Calculated properties

formula, system, theory, remark, result
Sn(CH₂)(CH₃)₃ + HF abstraction channel of the gas-phase F + Sn(CH₃)₄ reaction, -, ωB97M-V//ωB97X-D3(BJ), -, reaction enthalpy at 298 K -130.8 kJ/mol; Gibbs energy of reaction at 100 °C and 1 bar -149.2 kJ/mol; Gibbs energy of reaction at 200 °C and 1 bar -154.2 kJ/mol; Gibbs energy of reaction at 300 °C and 1 bar -159.1 kJ/mol; Gibbs energy of reaction at 400 °C and 1 bar -164.1 kJ/mol
the gas-phase ligand exchange TiH3Br + AlH3 → TiH4 + AlH2Br, -, PW6B95-D3(BJ)//ωB97X-D3(BJ), not checked against measurements, reaction enthalpy at 298 K 51.9 kJ/mol
vapour-phase ligand metathesis SiHCl₃ + Si(CH₃)₃(N(CH₃)₂) → SiCl₃N(CH₃)₂ + SiH(CH₃)₃, -, CCSD(T)//ωB97X-D3(BJ), not checked against measurements, reaction enthalpy at 298 K -19.0 kJ/mol
reaction Rh(acac) + HBr → RhH(acac)Br in the gas phase, acac: acetylacetonate, PW6B95-D3(BJ)//ωB97X-D3(BJ), the same calculation in ωB97M-V missed its lab check on transition metals' reaction enthalpies; a ground state's spin is unsure, reaction enthalpy at 298 K -174.9 kJ/mol
gas-phase insertion reaction of SiF₂ with SiH₂I₂ giving SiHF₂SiHI₂, -, r²SCAN-D4//ωB97X-D3(BJ), -, reaction enthalpy at 298 K -144.2 kJ/mol
the gas-phase protolysis SiH3N(CH3)2 + CH3CH2OH → SiH3OCH2CH3 + HN(CH3)2, -, ωB97M-V//ωB97X-D3(BJ), -, reaction enthalpy at 298 K -41.7 kJ/mol; Gibbs energy of reaction at 100 °C and 1 bar -40.8 kJ/mol; Gibbs energy of reaction at 200 °C and 1 bar -40.1 kJ/mol; Gibbs energy of reaction at 300 °C and 1 bar -39.2 kJ/mol; Gibbs energy of reaction at 400 °C and 1 bar -38.3 kJ/mol
gas-phase ligand exchange between TiHBr₃ and BH₃ to form TiH₂Br₂ and BH₂Br, -, CCSD(T)//ωB97X-D3(BJ), not checked against measurements, reaction enthalpy at 298 K 117.5 kJ/mol
the gas-phase abstraction Al(C2H5)3 + NH2 → Al(C2H4)(C2H5)2 + NH3, -, ωB97M-V//ωB97X-D3(BJ), -, reaction enthalpy at 298 K -87.4 kJ/mol; Gibbs energy of reaction at 100 °C and 1 bar -85.2 kJ/mol; Gibbs energy of reaction at 200 °C and 1 bar -85.4 kJ/mol; Gibbs energy of reaction at 300 °C and 1 bar -85.8 kJ/mol; Gibbs energy of reaction at 400 °C and 1 bar -86.2 kJ/mol
reaction of MoO(OH)₃Cl with H₂O to form MoO(OH)₄ and HCl in the gas phase, -, CCSD(T)//ωB97X-D3(BJ), the same calculation in ωB97M-V missed its lab check on transition metals' reaction enthalpies, reaction enthalpy at 298 K 35.0 kJ/mol
gas-phase reaction Hf(MeCp)2(CH3)2 + Si(NH2)4 → Hf(MeCp)(CH3)2(NH2) + Si(NH2)3(cyclo[C(CH3)CHCHCHCH]), second reactant: a molecular model of an amino group; surface modeled: silicon nitride, r²SCAN-D4//ωB97X-D3(BJ), not checked against measurements, reaction enthalpy at 298 K 146.3 kJ/mol
Hf(CH₃O)₃(HCHO) + HBr abstraction channel of the gas-phase Br + Hf(CH₃O)₄ reaction, -, ωB97M-V//ωB97X-D3(BJ), this method missed its lab check on transition metals' reaction enthalpies, reaction enthalpy at 298 K 34.0 kJ/mol; Gibbs energy of reaction at 100 °C and 1 bar 11.1 kJ/mol; Gibbs energy of reaction at 200 °C and 1 bar 4.4 kJ/mol; Gibbs energy of reaction at 300 °C and 1 bar -2.5 kJ/mol; Gibbs energy of reaction at 400 °C and 1 bar -9.5 kJ/mol
vapor-phase conversion of Ga(CH₃)₃ to Ga(CH₃C(O)O)(CH₃)₂ by protonolysis with CH₃C(O)OH (byproduct CH₄), -, ωB97M-V//ωB97X-D3(BJ), -, reaction enthalpy at 298 K -159.5 kJ/mol; Gibbs energy of reaction at 100 °C and 1 bar -143.4 kJ/mol; Gibbs energy of reaction at 200 °C and 1 bar -139.1 kJ/mol; Gibbs energy of reaction at 300 °C and 1 bar -134.7 kJ/mol; Gibbs energy of reaction at 400 °C and 1 bar -130.3 kJ/mol